Relaxed structures from a DFT study of these cases:
- C on O's site with added H near the interface of amorphous Al2O3 on amorphous InGa3Zn2O8
- C on O's site near the interface of amorphous Al2O3 on amorphous InGa3Zn2O8

They can include metastable forms and reference structures, such as a clean host or a free molecule. Learned potentials proposed many of the starting structures, and made any amorphous part.

A periodic cell (Al52CGa30In10O157Zn20, charge +6), relaxed in r2SCAN:
270
Lattice="11 0 0 0 11 0 0 0 25.3497" pbc="T T T"
Ga 8.289 3.928 0.218
O 7.872 9.404 0.219
O 0.331 9.92 0.312
In 2.572 3.868 0.354
O 5.52 7.111 0.417
Zn 7.392 0.309 0.572
Zn 3.695 0.662 0.696
Ga 5.556 5.227 0.934
Ga 9.601 9.137 0.934
Ga 3.436 7.275 1.02
O 8.881 5.518 1.067
O 5.939 3.252 1.169
O 3.692 5.407 1.2
In 10.97 6.216 1.238
O 1.537 7.726 1.232
O 9.057 2.957 1.604
O 3.079 2.302 1.653
Zn 10.997 2.921 1.682
O 0.424 1.049 1.771
O 3.327 10.142 1.798
Zn 1.489 9.666 1.927
O 9.02 10.583 2.131
O 6.256 0.408 2.162
O 9.856 7.801 2.324
O 0.696 4.553 2.377
Ga 6.045 2.151 2.614
Zn 8.275 6.414 2.728
O 6.014 5.569 2.769
O 3.978 7.812 2.765
O 7.224 8.04 2.934
Ga 10.327 0.419 3.123
Zn 8.729 3.644 3.329
Ga 2.821 2.067 3.433
Ga 5.644 7.323 3.393
In 7.321 10.049 3.377
Ga 3.913 9.961 3.514
O 0.392 9.86 3.6
O 4.644 2.618 3.844
Zn 4.739 4.639 3.852
O 7.253 2.485 3.977
O 0.959 6.808 3.963
Ga 10.676 8.123 3.952
Ga 1.246 4.916 4.09
O 2.899 0.429 4.18
O 9.957 1.874 4.255
O 8.714 5.276 4.276
Zn 2.8 7.236 4.308
O 5.501 9.81 4.407
O 1.755 3.049 4.537
O 3.135 5.31 4.766
O 8.555 10.706 4.963
O 3.067 8.973 5.062
Zn 1.64 10.336 5.095
Ga 8.264 1.536 5.241
O 5.288 7.269 5.229
Ga 5.444 2.509 5.558
O 5.846 4.33 5.628
O 9.934 8.028 5.609
Zn 10.697 2.929 5.754
O 0.468 4.745 5.826
Ga 4.782 8.93 6.016
In 7.764 4.995 6.141
O 6.629 1.287 6.263
Zn 4.731 5.9 6.391
O 8.755 2.921 6.497
In 2.389 3.921 6.52
Zn 10.607 6.345 6.516
In 8.889 9.498 6.637
O 0.542 10.384 6.632
O 3.974 2.496 6.717
O 4.532 10.51 7.043
O 6.866 9.116 7.166
O 0.872 2.49 7.359
O 9.03 5.852 7.492
O 1.111 7.133 7.453
Ga 6.325 10.87 7.503
Zn 1.558 0.687 7.557
O 6.181 6.044 7.716
Ga 0.725 8.864 7.699
O 3.571 5.183 7.783
O 4.161 8.058 7.826
O 8.486 0.207 8.09
Ga 4.336 1.907 8.408
In 7.878 2.276 8.402
O 9.978 8.996 8.44
Zn 2.7 6.846 8.472
Ga 3.779 9.807 8.659
O 3.004 0.748 8.85
O 6 1.227 8.809
In 6.077 7.841 8.878
O 1.96 9.431 8.905
Ga 5.29 4.842 8.967
Ga 0.148 2.704 9.068
O 6.986 4.039 9.063
Zn 8.652 5.143 9.229
O 0.038 0.89 9.649
O 9.475 3.245 9.554
O 4.287 3.305 9.621
O 1.349 3.954 9.712
O 5.387 9.725 9.666
Ga 9.416 10.926 9.735
Ga 9.451 7.973 9.854
O 7.712 7.447 10.097
O 4.993 6.221 10.213
Zn 1.677 10.984 10.227
O 9.958 6.295 10.419
Zn 6.197 0.26 10.585
Ga 2.78 3.239 10.64
O 2.082 6.873 10.638
O 8.12 0.965 10.666
O 9.824 9.495 10.978
In 0.593 5.32 11.192
O 2.815 9.859 11.285
O 2.285 1.668 11.439
Ga 3.695 6.213 11.45
In 9.05 2.591 11.685
O 5.812 3.93 11.826
Zn 8.164 6.475 11.775
Ga 2.092 8.359 11.889
O 3 4.554 11.979
O 10.989 3.43 12.139
O 5.245 0.904 12.178
O 8.336 4.646 12.19
Zn 3.496 0.209 12.461
C 5.206 3.504 12.674
Ga 0.953 1.594 12.764
O 3.537 7.478 12.802
Ga 9.889 9.171 12.813
O 10.159 1.124 12.995
O 8.355 8.037 12.994
O 0.59 8.318 13.01
O 0.591 5.69 13.29
O 1.84 0.098 13.535
O 7.63 2.466 13.48
Ga 6.33 1.171 13.606
Zn 3.398 3.734 13.735
Al 0.283 4.078 13.884
Al 8.136 4.154 13.855
O 1.597 2.826 14.012
Al 0.659 7.081 14.341
Ga 7.201 8.72 14.267
O 6.763 10.488 14.281
O 9.757 9.94 14.477
O 9.694 3.966 14.602
Al 3.798 7.504 14.589
O 7.489 5.549 14.749
Ga 9.767 0.815 14.796
O 4.218 5.682 14.887
O 5.755 7.654 14.957
O 3.411 9.271 15.073
O 2.152 6.872 15.217
Al 2.075 10.51 15.158
O 5.577 1.528 15.309
O 10.268 7.327 15.4
Al 5.859 5.785 15.57
O 3.319 3.475 15.689
O 0.913 4.346 15.826
Al 8.667 6.572 15.838
O 10.791 1.945 15.937
Al 1.63 2.518 15.91
Al 2.616 5.243 15.912
O 8.412 0.449 16.032
O 8.098 8.341 15.972
Al 6.594 0.215 16.063
O 2.468 0.959 16.089
Al 10.036 9.031 16.054
O 0.757 9.69 16.055
Al 4.797 2.741 16.377
Al 10.051 3.703 16.387
O 5.877 4.159 16.492
Al 4.092 9.348 16.718
O 5.756 9.813 16.665
O 8.343 3.032 16.774
O 9.162 5.278 16.916
Al 6.375 8.152 16.942
O 6.876 6.376 17.059
O 4.375 7.671 17.188
Al 7.469 4.48 17.289
Al 8.375 1.469 17.468
O 2.755 5.381 17.653
O 2.994 10.173 17.699
O 6.731 1.024 17.77
O 1.708 2.615 17.832
Al 1.251 9.622 17.802
O 4.347 1.954 17.907
Al 2.765 0.984 18.065
O 10.29 9.131 18.06
O 10.47 3.512 18.198
O 1.564 7.941 18.231
Al 3.099 7.029 18.292
Al 1.426 4.37 18.434
O 0.966 0.242 18.514
O 9.526 0.94 18.617
Al 0.094 1.871 18.599
O 0.311 5.729 18.622
O 6.958 8.433 18.572
O 7.684 4.804 19.02
Al 9.64 5.059 18.952
Al 7.428 6.764 19.024
Al 10.928 7.423 18.975
Al 5.644 1.598 19.059
O 9.176 6.874 19.084
Al 9.622 10.311 19.353
O 4.731 9.149 19.765
Al 6.436 9.658 19.807
O 3.05 0.676 19.915
O 3.598 6.741 19.942
O 6.286 2.86 20.137
O 2.027 4.227 20.141
O 6.108 6.364 20.123
O 8.148 10.075 20.21
O 5.98 0.413 20.311
O 0.572 1.909 20.298
Al 1.233 0.173 20.432
Al 6.296 4.624 20.541
O 2 9.504 20.488
O 9.915 4.715 20.68
O 0.264 7.399 20.734
Al 3.674 10.146 20.774
O 10.606 10.372 20.775
Al 3.089 5.416 20.927
Al 5.025 7.63 20.91
Al 1.435 2.995 21.296
O 4.533 4.483 21.371
O 6.485 8.696 21.422
Al 6.818 1.651 21.507
Al 0.165 5.75 21.606
Al 1.774 8.098 21.614
Al 7.858 9.647 21.926
O 8.457 2.365 21.956
O 7.33 4.873 22.017
O 1.93 6.239 21.993
O 3.623 8.43 21.955
Al 8.986 4.199 22.114
O 1.243 0.315 22.25
O 2.793 2.446 22.312
O 0.539 3.989 22.413
O 4.087 10.958 22.43
Al 4.298 3.283 22.629
Al 10.803 10.216 22.592
O 7.16 0.13 22.7
O 5.772 2.351 22.804
O 5.185 6.665 22.807
O 9.283 9.085 22.769
O 9.896 5.961 22.857
Al 2.662 0.81 23.054
O 0.911 8.806 23.081
Al 6.646 5.851 23.329
Al 4.29 8.01 23.527
Al 5.524 10.869 23.474
Al 8.878 1.76 23.578
Al 9.375 7.472 23.565
O 10.184 0.584 23.888
O 9.383 3.61 23.945
O 7.661 7.169 23.965
Al 0.142 4.01 24.095
O 5.518 9.198 24.093
O 4.202 3.509 24.383
O 2.257 0.553 24.716
Al 5.837 2.623 24.721
O 6.668 4.644 24.705
O 2.972 7.969 24.665
Al 1.147 8.396 24.821
O 5.287 0.868 24.925
O 7.647 1.981 24.858
O 1.005 5.211 25.018
O 10.352 7.722 25.026
Al 6.685 8.231 25.032
O 0.685 2.642 25.092
Al 0.552 0.772 25.26

A periodic cell (Al52CGa30In10O157Zn20, charge +4), relaxed in HSE06:
270
Lattice="11 0 0 0 11 0 0 0 25.3497" pbc="T T T"
Ga 8.313 3.944 0.234
O 7.871 9.396 0.206
In 2.579 3.861 0.333
O 0.32 9.915 0.29
O 5.543 7.115 0.39
Zn 7.398 0.308 0.57
Zn 3.674 0.672 0.681
Ga 5.562 5.235 0.909
Ga 9.597 9.127 0.917
Ga 3.428 7.275 0.99
O 3.7 5.414 1.13
O 8.898 5.522 1.058
O 5.935 3.246 1.16
In 10.95 6.206 1.21
O 1.524 7.709 1.197
O 9.024 2.881 1.576
Zn 10.968 2.926 1.628
O 0.413 1.048 1.725
O 3.065 2.322 1.655
O 3.316 10.15 1.789
Zn 1.488 9.658 1.891
O 9.008 10.555 2.136
O 6.282 0.415 2.175
O 9.861 7.808 2.307
O 0.666 4.549 2.365
Ga 6.066 2.158 2.606
O 6 5.575 2.745
Zn 8.276 6.431 2.699
O 3.974 7.789 2.722
O 7.217 8.043 2.968
Ga 10.325 0.422 3.066
Zn 8.726 3.662 3.257
Ga 2.831 2.069 3.432
Ga 5.629 7.327 3.376
In 7.309 10.041 3.391
Ga 3.896 9.981 3.49
O 0.38 9.865 3.569
O 4.662 2.626 3.84
Zn 4.74 4.652 3.845
Ga 10.67 8.13 3.938
O 7.264 2.496 3.976
O 0.938 6.81 3.959
Ga 1.234 4.908 4.064
O 2.907 0.438 4.187
O 8.731 5.265 4.24
O 9.975 1.824 4.255
Zn 2.803 7.204 4.25
O 5.47 9.798 4.395
O 1.739 3.014 4.537
O 3.094 5.271 4.67
O 3.017 8.962 5.002
O 8.504 10.697 4.992
Zn 1.611 10.336 5.055
Ga 8.29 1.538 5.216
O 5.213 7.257 5.195
Ga 5.475 2.531 5.542
O 5.913 4.338 5.624
O 9.943 8.069 5.604
Zn 10.747 2.908 5.732
O 0.49 4.741 5.806
Ga 4.678 8.897 5.963
In 7.854 4.949 6.1
O 6.645 1.302 6.249
Zn 4.872 5.879 6.442
O 8.782 2.9 6.483
In 2.422 3.927 6.458
Zn 10.636 6.364 6.492
O 4.017 2.503 6.713
In 8.937 9.54 6.671
O 0.594 10.391 6.652
O 4.512 10.478 7.004
O 6.949 9.168 7.255
O 0.907 2.503 7.378
Ga 6.283 10.873 7.411
Zn 1.61 0.71 7.549
O 9.074 5.805 7.462
O 1.115 7.162 7.458
O 3.578 5.144 7.733
Ga 0.749 8.885 7.735
O 6.231 6.052 7.827
O 4.174 8.069 7.788
O 8.635 0.263 8.116
Zn 2.749 6.801 8.32
Ga 4.372 1.936 8.413
In 7.912 2.249 8.395
O 10.007 8.98 8.462
Ga 3.797 9.799 8.646
O 3.051 0.761 8.848
O 6.019 1.177 8.776
In 6.094 7.857 8.875
O 1.992 9.456 8.919
Ga 5.367 4.849 9.019
Ga 0.181 2.704 9.082
O 7.014 3.957 9.128
Zn 8.655 5.106 9.176
O 9.505 3.223 9.562
O 4.304 3.315 9.632
O 0.085 0.911 9.716
O 5.346 9.69 9.699
O 1.354 3.954 9.768
Ga 9.462 10.959 9.784
Ga 9.446 7.987 9.875
O 7.703 7.523 10.148
Zn 1.732 -0.001 10.239
O 4.97 6.216 10.247
O 9.928 6.294 10.423
Zn 6.204 0.234 10.572
O 8.137 0.956 10.707
Ga 2.801 3.25 10.664
O 2.031 6.864 10.733
O 9.839 9.499 11.01
In 0.557 5.324 11.212
O 2.775 9.849 11.35
O 2.312 1.683 11.479
Ga 3.667 6.222 11.47
In 9.053 2.604 11.693
O 5.834 3.943 11.838
Zn 8.152 6.481 11.773
Ga 2.074 8.344 11.948
O 3.036 4.544 12.007
O 5.267 0.872 12.19
O 10.977 3.441 12.162
O 8.343 4.653 12.216
Zn 3.51 0.19 12.49
C 5.234 3.535 12.687
Ga 0.97 1.587 12.794
O 3.539 7.476 12.839
Ga 9.882 9.162 12.846
O 10.173 1.139 13.028
O 8.348 8.045 13.022
O 0.571 8.312 13.063
O 0.571 5.687 13.314
O 7.623 2.474 13.48
O 1.859 0.112 13.587
Ga 6.34 1.166 13.615
Zn 3.381 3.745 13.761
Al 0.274 4.073 13.904
Al 8.138 4.153 13.872
O 1.587 2.831 14.034
Ga 7.198 8.721 14.296
O 6.756 10.486 14.303
Al 0.642 7.066 14.377
O 9.754 9.942 14.508
O 9.688 3.952 14.621
Al 3.792 7.5 14.622
Ga 9.772 0.815 14.82
O 7.481 5.545 14.761
O 4.214 5.687 14.918
O 5.754 7.652 14.975
O 3.413 9.266 15.095
O 2.143 6.861 15.233
Al 2.084 10.515 15.208
O 5.568 1.531 15.311
O 10.251 7.323 15.431
Al 5.856 5.785 15.587
O 3.318 3.48 15.704
O 0.911 4.347 15.835
Al 1.621 2.528 15.936
Al 2.609 5.241 15.935
Al 8.644 6.574 15.874
O 8.394 0.468 16.033
O 10.786 1.946 15.955
O 8.088 8.342 15.989
Al 6.581 0.219 16.077
O 2.464 0.978 16.115
Al 10.045 9.026 16.083
O 0.758 9.684 16.072
Al 4.793 2.738 16.39
Al 10.038 3.694 16.406
O 5.872 4.158 16.503
Al 4.089 9.339 16.741
O 5.751 9.81 16.677
O 8.325 3.028 16.777
O 9.149 5.262 16.914
Al 6.367 8.147 16.956
O 6.878 6.374 17.056
O 4.367 7.66 17.192
Al 7.465 4.477 17.298
Al 8.36 1.472 17.478
O 2.757 5.379 17.669
O 2.973 10.169 17.681
O 6.712 1.037 17.771
O 1.695 2.63 17.844
Al 1.244 9.615 17.827
O 4.338 1.957 17.913
Al 2.754 0.979 18.095
O 10.287 9.137 18.058
O 10.438 3.496 18.204
O 1.554 7.929 18.227
Al 3.089 7.027 18.306
O 0.956 0.245 18.508
Al 1.43 4.373 18.458
O 9.516 0.936 18.612
Al 0.083 1.87 18.605
O 0.302 5.71 18.598
O 6.945 8.418 18.58
O 7.674 4.803 19.023
Al 9.64 5.058 18.954
Al 7.434 6.761 19.041
Al 10.928 7.397 18.996
Al 5.622 1.596 19.074
O 9.172 6.865 19.052
Al 9.628 10.314 19.36
O 4.729 9.156 19.754
Al 6.431 9.652 19.815
O 3.057 0.688 19.911
O 3.6 6.733 19.944
O 6.273 2.862 20.14
O 6.109 6.36 20.131
O 2.038 4.232 20.154
O 8.149 10.061 20.196
O 5.998 0.415 20.306
O 0.578 1.916 20.289
Al 1.242 0.173 20.431
O 1.997 9.5 20.481
Al 6.288 4.624 20.557
O 9.916 4.721 20.677
O 0.266 7.387 20.729
Al 3.651 10.147 20.747
O 10.603 10.398 20.771
Al 5.021 7.641 20.9
Al 3.087 5.427 20.956
Al 1.442 2.988 21.295
O 4.534 4.485 21.384
O 6.489 8.694 21.413
Al 6.823 1.648 21.505
Al 0.18 5.759 21.595
Al 1.761 8.083 21.587
O 3.624 8.417 21.94
Al 7.861 9.645 21.912
O 8.455 2.373 21.953
O 7.335 4.872 22.021
O 1.941 6.231 22.022
Al 9 4.214 22.113
O 1.232 0.338 22.244
O 2.794 2.451 22.319
O 0.531 3.979 22.399
O 4.08 10.951 22.417
Al 4.303 3.273 22.629
Al 10.81 10.222 22.569
O 7.156 0.124 22.68
O 5.769 2.336 22.796
O 5.192 6.663 22.815
O 9.285 9.087 22.751
O 9.907 5.949 22.856
Al 2.658 0.805 23.035
O 0.909 8.808 23.064
Al 6.651 5.852 23.332
Al 9.387 7.471 23.54
Al 4.29 8.013 23.509
Al 5.52 10.874 23.454
Al 8.88 1.774 23.573
O 10.175 0.588 23.879
O 9.385 3.608 23.943
O 7.672 7.177 23.93
Al 0.143 4.012 24.076
O 5.52 9.201 24.069
O 4.213 3.494 24.378
O 2.249 0.55 24.695
Al 5.846 2.606 24.717
O 6.681 4.649 24.709
O 2.977 7.99 24.652
O 7.636 1.964 24.831
Al 1.139 8.395 24.798
O 5.284 0.857 24.915
O 1.006 5.19 25.018
O 10.352 7.723 25.003
Al 6.691 8.232 24.994
O 0.692 2.641 25.063
Al 0.546 0.77 25.226

A periodic cell (Al52CGa30In10O157Zn20, charge +4), relaxed in HSE06:
270
Lattice="11 0 0 0 11 0 0 0 25.3497" pbc="T T T"
Ga 8.307 3.952 0.243
O 7.867 9.398 0.208
In 2.572 3.862 0.335
O 0.314 9.918 0.292
O 5.535 7.118 0.391
Zn 7.398 0.309 0.577
Zn 3.669 0.677 0.683
Ga 5.555 5.238 0.91
Ga 9.592 9.13 0.921
Ga 3.419 7.276 0.991
O 3.692 5.416 1.13
O 8.891 5.53 1.071
O 5.929 3.249 1.162
In 10.944 6.209 1.22
O 1.517 7.713 1.2
O 9.014 2.895 1.591
Zn 10.959 2.929 1.639
O 0.405 1.052 1.727
O 3.061 2.326 1.659
O 3.311 10.158 1.793
Zn 1.483 9.664 1.892
O 9.002 10.559 2.137
O 6.278 0.42 2.179
O 9.858 7.813 2.316
O 0.66 4.552 2.379
Ga 6.065 2.163 2.609
O 5.994 5.58 2.745
Zn 8.273 6.441 2.715
O 3.966 7.792 2.721
O 7.209 8.053 2.965
Ga 10.32 0.426 3.07
Zn 8.712 3.69 3.268
Ga 2.832 2.077 3.437
Ga 5.622 7.332 3.371
In 7.302 10.048 3.397
Ga 3.891 9.992 3.494
O 0.378 9.871 3.572
O 4.662 2.63 3.846
Zn 4.744 4.657 3.855
Ga 10.674 8.135 3.944
O 7.262 2.506 3.978
O 0.937 6.81 3.966
Ga 1.238 4.908 4.076
O 2.902 0.446 4.194
O 9.983 1.829 4.258
O 8.712 5.283 4.266
Zn 2.8 7.208 4.25
O 5.463 9.808 4.401
O 1.747 3.022 4.547
O 3.1 5.279 4.691
O 3.006 8.969 5.002
O 8.507 10.706 4.987
Zn 1.603 10.349 5.06
Ga 8.296 1.549 5.211
O 5.203 7.267 5.19
Ga 5.478 2.54 5.548
O 5.903 4.348 5.628
O 9.96 8.082 5.615
Zn 10.744 2.915 5.745
O 0.5 4.744 5.821
Ga 4.662 8.899 5.963
In 7.835 4.971 6.139
O 6.649 1.305 6.245
Zn 4.846 5.893 6.434
O 8.787 2.91 6.478
In 2.427 3.925 6.477
Zn 10.644 6.369 6.495
O 4.029 2.51 6.733
In 8.957 9.56 6.673
O 0.597 10.393 6.663
O 4.509 10.473 7.008
O 6.969 9.18 7.257
O 0.914 2.502 7.385
Ga 6.28 10.873 7.395
O 9.087 5.825 7.475
O 1.121 7.158 7.479
Zn 1.616 0.706 7.572
Ga 0.757 8.883 7.74
O 3.591 5.145 7.763
O 6.23 6.079 7.796
O 4.172 8.064 7.799
O 8.675 0.269 8.1
Ga 4.394 1.935 8.43
In 7.929 2.236 8.384
Zn 2.746 6.802 8.372
O 10.017 8.987 8.478
Ga 3.807 9.793 8.658
O 6.038 1.163 8.774
O 3.068 0.763 8.862
In 6.117 7.865 8.864
O 1.999 9.461 8.924
O 7.026 3.972 9.014
Ga 5.37 4.856 8.982
Ga 0.194 2.696 9.094
Zn 8.682 5.094 9.177
O 9.511 3.216 9.565
O 0.106 0.901 9.715
O 4.339 3.311 9.66
O 5.357 9.679 9.705
O 1.384 3.931 9.779
Ga 9.491 10.933 9.769
Ga 9.46 7.97 9.881
O 7.717 7.506 10.142
O 5.037 6.177 10.278
Zn 1.752 10.997 10.256
O 9.941 6.279 10.446
Zn 6.229 0.223 10.572
O 8.165 0.923 10.698
Ga 2.832 3.226 10.684
O 2.082 6.847 10.708
O 9.855 9.481 11.014
In 0.59 5.317 11.203
O 2.794 9.832 11.354
O 2.326 1.665 11.493
Ga 3.713 6.2 11.476
In 9.063 2.571 11.691
C 6.073 3.438 11.798
Zn 8.136 6.464 11.772
Ga 2.093 8.324 11.94
O 3.049 4.534 12.009
O 5.292 0.831 12.197
O 10.95 3.465 12.151
O 8.252 4.619 12.209
Zn 3.539 0.161 12.506
O 5.502 3.917 12.658
Ga 1.003 1.558 12.818
O 3.545 7.454 12.845
Ga 9.889 9.148 12.845
O 10.21 1.123 13.014
O 8.351 8.027 13.023
O 0.584 8.298 13.052
O 0.623 5.68 13.313
O 7.726 2.397 13.535
O 1.891 0.094 13.598
Ga 6.365 1.152 13.61
Zn 3.323 3.906 13.773
Al 0.259 4.072 13.881
Al 8.125 4.129 13.884
O 1.567 2.841 14.033
Ga 7.201 8.709 14.295
O 6.757 10.47 14.312
Al 0.652 7.064 14.374
O 9.749 9.941 14.5
O 9.688 4.002 14.622
Al 3.793 7.5 14.632
Ga 9.75 0.825 14.8
O 7.48 5.534 14.768
O 4.199 5.684 14.924
O 5.752 7.642 14.978
O 3.421 9.262 15.103
Al 2.092 10.509 15.225
O 5.575 1.531 15.294
O 2.143 6.87 15.252
O 10.253 7.321 15.416
Al 5.852 5.776 15.582
O 3.318 3.483 15.68
O 10.771 1.959 15.937
Al 1.611 2.533 15.929
O 0.913 4.352 15.855
Al 8.652 6.564 15.86
O 8.395 0.459 16.035
Al 2.592 5.251 15.964
O 8.09 8.329 15.989
Al 6.58 0.215 16.076
O 2.454 0.985 16.117
Al 10.042 9.026 16.076
O 0.756 9.679 16.071
Al 4.789 2.732 16.375
Al 10.04 3.705 16.405
O 5.867 4.151 16.496
O 5.753 9.806 16.686
O 8.324 3.036 16.764
Al 4.091 9.335 16.753
O 9.148 5.27 16.924
Al 6.369 8.139 16.956
O 6.865 6.365 17.061
O 4.362 7.656 17.199
Al 7.459 4.481 17.296
Al 8.361 1.479 17.469
O 2.757 5.377 17.69
O 2.963 10.171 17.673
O 6.71 1.048 17.762
O 1.689 2.631 17.845
Al 1.234 9.613 17.828
O 4.333 1.956 17.902
Al 2.746 0.983 18.092
O 10.283 9.136 18.058
O 10.432 3.497 18.207
O 1.55 7.929 18.235
Al 3.086 7.03 18.319
O 0.948 0.245 18.508
Al 1.42 4.371 18.466
O 9.509 0.939 18.611
Al 0.077 1.871 18.609
O 0.296 5.711 18.602
O 6.942 8.414 18.58
O 7.669 4.8 19.024
Al 9.633 5.059 18.959
Al 7.428 6.757 19.043
Al 10.922 7.397 19.002
Al 5.618 1.599 19.067
O 9.166 6.865 19.065
Al 9.623 10.317 19.358
O 4.723 9.155 19.753
Al 6.426 9.651 19.813
O 3.052 0.689 19.908
O 3.594 6.735 19.956
O 6.264 2.862 20.141
O 6.103 6.36 20.134
O 2.029 4.233 20.163
O 8.144 10.061 20.194
O 5.993 0.416 20.299
O 0.573 1.917 20.292
Al 1.237 0.174 20.431
O 1.993 9.502 20.485
Al 6.282 4.624 20.559
O 9.912 4.721 20.681
O 0.264 7.388 20.735
Al 3.648 10.15 20.747
O 10.597 10.399 20.771
Al 5.017 7.641 20.906
Al 3.08 5.427 20.964
Al 1.433 2.988 21.302
O 4.528 4.485 21.389
O 6.483 8.695 21.413
Al 6.817 1.648 21.504
Al 0.175 5.76 21.6
Al 1.758 8.085 21.591
O 3.62 8.422 21.945
Al 7.856 9.647 21.91
O 8.448 2.376 21.957
O 7.329 4.874 22.024
O 1.935 6.232 22.031
Al 8.994 4.216 22.116
O 1.226 0.34 22.245
O 2.788 2.452 22.323
O 0.523 3.979 22.407
O 4.076 10.955 22.417
Al 4.298 3.272 22.632
Al 10.804 10.224 22.569
O 7.149 0.125 22.677
O 5.765 2.336 22.798
O 5.187 6.666 22.816
O 9.279 9.09 22.753
O 9.902 5.951 22.861
Al 2.652 0.805 23.037
O 0.902 8.811 23.067
Al 6.646 5.854 23.334
Al 9.382 7.475 23.543
Al 4.285 8.016 23.513
Al 5.515 10.877 23.456
Al 8.874 1.778 23.578
O 10.169 0.592 23.881
O 7.667 7.18 23.933
O 9.377 3.612 23.951
Al 0.135 4.016 24.083
O 5.515 9.204 24.071
O 4.209 3.495 24.381
O 2.242 0.554 24.697
Al 5.841 2.606 24.721
O 6.677 4.653 24.713
O 2.97 7.994 24.655
O 7.631 1.964 24.837
Al 1.132 8.398 24.802
O 5.277 0.859 24.917
O 0.998 5.194 25.026
O 10.345 7.726 25.008
Al 6.686 8.235 24.997
O 0.684 2.646 25.07
Al 0.539 0.775 25.23
